DFT results

Compound  Symmetry  Theory  Result
TiWN  P31m  DFT-r2SCAN  average DOS within approximately ±0.2 eV of the Fermi level 0.383 states/eV per atom
trigonal zirconium sulfide Zr2S  P-3m1, No. 164  DFT-PBEsol  average DOS within approximately ±0.2 eV of the Fermi level 0.461 states/eV per atom; mean Fermi velocity ⟨v_F⟩ 3.278 10⁵ m/s; Hill shear modulus 45.87 GPa; Hill-averaged Young's modulus 122.9 GPa; C11 191.4 GPa; C12 80.38 GPa
rhombohedral intermetallic Au3InSnBi  R3, No. 146  TM  average DOS within approximately ±0.2 eV of the Fermi level 0.425 states/eV per atom
orthorhombic intermetallic Ta4RhCu  Cmmm, No. 65  MACE-MPA-0 (machine-learned potential)  Hill shear modulus 37.12 GPa; Hill-averaged Young's modulus 104.8 GPa; ν_H 0.412; polycrystalline longitudinal sound velocity 4.070 km s⁻¹; transverse wave speed c_T in a polycrystalline solid 1.575 km s⁻¹; Debye temperature (elastic) 209.0 K